{"compound": "InAu", "space_group": "P6₃/mmc", "system": "(101̄0)-oriented surface, 3.7 Å thick film", "method": "r²SCAN", "mean distance to the nearest neighbour [Å]": 2.775, "distance between the film's outermost nuclei [Å]": 2.130, "shortest distance between two atoms [Å]": 2.775}